{"compound": "O vacancy in low-density a-InGaZnO4 (density 5.24 g/cm³)", "system": "168-atom sample no. 6", "method": "HSE06 (relaxed in HSE06)", "remark": "a learned potential made the glass; not checked against measurements; the RPA puts such levels lower in energy; corrected for the glass's own relaxation", "EC − ε(+2/0) with each charge state at its lowest-energy site [eV]": 0.17}